Calculated properties

[DFT-HSE06] hafnon (HfSiO4), Si_Hf–V_Hf pair, charge 0, spin 1, about C1 symmetry, nucleus: Hf with 8 O at 1.99 to 2.37 Å, 2.37 Å from the atom with the most spin (remark: the isotropic part lacks core polarization): isotropic ¹⁷⁷Hf hyperfine coupling a = -5.83 MHz, axial ¹⁷⁷Hf hyperfine coupling b (A∥ = a + 2b) = -0.25 MHz
[r²SCAN on HSE06 geometries] monoclinic HfO2, Lu_Hf–W_Hf pair, charge -1, spin 1, about C1 symmetry, nucleus: Hf with 7 O at 2.04 to 2.24 Å, 3.4 Å from the atom with the most spin (remark: hardly checked against measurements for such a metal; the isotropic part lacks core polarization): isotropic ¹⁷⁷Hf hyperfine coupling a = 5.21 MHz, axial ¹⁷⁷Hf hyperfine coupling b (A∥ = a + 2b) = 0.16 MHz
[DFT-HSE06] HfZrO4 (#7), Mg_Hf–Ti_Hf pair, polar orthorhombic phase, Hf and Zr in alternate (001) planes, charge -1, spin 1/2, about C1 symmetry, nucleus: Hf with 7 O at 2.02 to 2.28 Å, 2.28 Å from the atom with the most spin (remark: this charge is never the stable one; the isotropic part lacks core polarization): isotropic ¹⁷⁷Hf hyperfine coupling a = -14.7 MHz, axial ¹⁷⁷Hf hyperfine coupling b (A∥ = a + 2b) = -0.76 MHz
[DFT-HSE06] wurtzite AlN (P63mc), B on Al's site next to Hf on Al's site, charge 0, spin 1/2, about C1 symmetry, nucleus: Hf with 5 N at 2.06 to 2.82 Å, part of the defect and with the most spin (remark: hardly checked against measurements for such a metal; the orbital term is left out, and may be large; the isotropic part lacks core polarization): isotropic ¹⁷⁷Hf hyperfine coupling a = 57.4 MHz, axial ¹⁷⁷Hf hyperfine coupling b (A∥ = a + 2b) = 11.3 MHz